Calculated properties

Li2EuSiS4 (space group #121) | HSE | theoretical direct band gap 2.63 eV
Rb2WI2Cl4 (space group #139) | r2SCAN+U+rVV10 | VB1–VB2 splitting in the spin channel of the VBM 0.00 eV
Fe3Rh4Zn (space group Pmmm) | r²SCAN | real part of the relative permittivity at 633 nm 3.9 | imaginary part of the dielectric constant at a wavelength of 633 nm 30
barium silver bromide BaAg4Br6 (space group #121) | r2SCAN+rVV10 | minimum silver–bromine bond distance d_min 2.63 angstrom | minimum barium–bromine bond distance d_min 3.34 angstrom
Te17Se12 (space group #1) | r2SCAN+rVV10 shifted to the HSE06 gap | n(589 nm) at 27° from the a axis 3.66 | index of refraction at 589 nm along a principal axis tilted 45° from b 4.25 | refractive index at 589 nm at 32° to the c axis 4.39
Ba2RhPt3Bi4 intermetallic (space group #115) | r2SCAN+rVV10 | Ba 5d partial density of states at the Fermi level per eV per Ba atom 0.53 | Rh 4d partial density of states at the Fermi level per eV per Rh atom 1.08 | Pt 5d partial density of states at the Fermi level per eV per Pt atom 0.37 | Bi 6s partial density of states at the Fermi level per eV per Bi atom 0.058 | Bi 6p partial density of states at the Fermi level per eV per Bi atom 0.51
PdAgAu4 intermetallic (space group #12) | r²SCAN | average Bader charge of Pd 0.04 e | average Bader charge of Ag 0.27 e | average Bader charge of Au -0.08 e
indium tin telluride In4SnTe5 (space group #139) | r2SCAN+rVV10 | minimum indium–tellurium bond distance d_min 3.08 angstrom | minimum tin–tellurium bond distance d_min 3.11 angstrom